Formula & System & Theory & Remark & Result \\
\hline
a-SiO$_2$ with an OH site density of 4.1 sites/nm² & reaction O-H* + Hf(NEtMe)4 → O-Hf(NEtMe)3* + HNEtMe (Hf(NEtMe)4 = tetrakis(ethylmethylamido)hafnium) at a full inhibitor layer of butylphosphonic acid (bound by BuPO3H2 + OH* → PC4H10O3* + H2O; 3.4 per nm²), less one molecule per cell,, A = 1.45 nm² per cell & HSE06-D3(BJ)//r2SCAN+rVV10 & not checked against measurements; an unconfirmed saddle; one patch of a glass that a learned potential made; the slab has a lower form & energy of the transition state with respect to the separated reactants -0.75 eV; activation energy from the adsorbed state 0.84 eV \\
NH$_2$/NH-terminated amorphous Si$_3$N$_4$ (4.3 NH$_2$/nm², 4.3 NH/nm²) & reaction N-H* + Hf(NMe2)4 → N-Hf(NMe2)3* + HNMe2 (Hf(NMe2)4 = tetrakis(dimethylamido)hafnium) at a full inhibitor layer of pivalic acid (bound by tBuCOOH + NH2* → C5H9O2* + NH3; 3.4 per nm²), less one molecule per cell,, A = 1.16 nm² per cell & ωB97M-V//r2SCAN+rVV10 & not checked against measurements; its edge-sharing tetrahedra may be unusually reactive; one patch of a glass that a learned potential made; the slab has a lower form & energy of the transition state with respect to the separated reactants 1.50 eV; activation energy from the adsorbed state 2.34 eV; ΔE$_{TS}$ = E$_{TS}$(with inhibitor) − E$_{TS}$(without inhibitor), best site on each surface 2.49 eV; reaction energy to the adsorbed products, relative to the separated reactants 0.80 eV; reaction energy from the separated reactants to the separated products 0.52 eV \\
clean (110) surface of tungsten & reaction HfCp(NMe2)3 → Hf(C5H5)(NMe2)2* + NMe2* (HfCp(NMe2)3 = (cyclopentadienyl)tris(dimethylamido)hafnium) at a full inhibitor layer of ethanethiol (bound by EtSH → C2H5S* + ½ H2; 6.1 per nm²), A = 1.48 nm² per cell & rev-vdW-DF2//r2SCAN+rVV10 & not checked against measurements; from a constrained structure, not a true saddle & energy of the transition state with respect to the separated reactants 5.38 eV; activation energy from the adsorbed state 5.71 eV; ΔE$_{TS}$ = E$_{TS}$(with inhibitor) − E$_{TS}$(without inhibitor), best site on each surface 7.76 eV \\
amorphous Si$_2$N$_2$O with surface coverages of 1.7 nm⁻² for NH$_2$, 3.4 nm⁻² for OH and 3.4 nm⁻² for NH & reaction N-H* + HfCl4 → N-HfCl3* + HCl, A = 1.18 nm² per cell & ωB97M-V//r2SCAN+rVV10 & r2SCAN+rVV10 missed its lab check on barriers; a lower path may exist; its edge-sharing tetrahedra may be unusually reactive; one patch of a glass that a learned potential made; the slab has a lower form & energy of the transition state with respect to the separated reactants -0.24 eV \\